We ran r²SCAN ΔSCF on r²SCAN+rVV10 geometries on an O atom (in C3H6O; bonded to C, and to Ti of the surface; accepting an H bond from O) of reacted acetone (turned into C3H7O2 (with OH from the slab, on Ti)) on TiO2(001) (anatase, hydroxylated, terminal OH at 4.7 nm⁻²) (surface coverage 0.78 nm⁻²) (remark: the real surface's full reconstruction is left out; other products may be lower) and found that its binding energy Eb of the oxygen 1s level with respect to the vacuum level of the surface without adsorbates (calibrated to one measured line) is 536.77 eV, its oxygen 1s core-electron binding energy shift (ΔCEBE) from the same level in the substrate is 1.11 eV, its initial-state contribution to the substrate-referenced oxygen 1s binding-energy shift is 0.30 eV and its final-state component of the O 1s CLS (referenced to the substrate line) is 0.81 eV. When an O atom (in C6H15O3Si; bonded to C and Si, and to Hf of the surface; O-C 1.49 Å, O-Si 1.70 Å, O-surface Hf 2.26 Å) of reacted Si(OEt)4 (split into C6H15O3Si (on Hf and O) and C2H5O (on Hf)) on clean monoclinic HfO2(001) surface (surface coverage 0.95 nm⁻²) is calculated with r²SCAN ΔSCF on r²SCAN+rVV10 geometries (remark: its lab check passed, but had no case like this; the surface is metastable, as it has a lower form; other products may be lower), the binding energy Eb of the oxygen 1s level with respect to the vacuum level of the surface without adsorbates (calibrated to one measured line) is 539.45 eV, the oxygen 1s core-electron binding energy shift (ΔCEBE) from the same level in the substrate is 3.40 eV, the initial-state contribution to the substrate-referenced oxygen 1s binding-energy shift is 2.51 eV and the final-state component of the O 1s CLS (referenced to the substrate line) is 0.89 eV. When a surface O atom (bonded to H and Si, and to Sn of the adsorbate; donating an H bond to O; level with the adsorbate-free surface's top heavy atom) beside intact adsorbed SnCl2 on α-cristobalite SiO2(101) with 4.9 single silanols per nm² (coverage 0.61 per nm²) is calculated with HSE06 ΔSCF on r²SCAN+rVV10 geometries (remark: its lab check passed, but had no case like this), the binding energy Eb of the oxygen 1s level with respect to the vacuum level of the surface without adsorbates (calibrated to one measured line) is 539.23 eV and the oxygen 1s core-electron binding energy shift (ΔCEBE) from the same level in the substrate is 1.28 eV.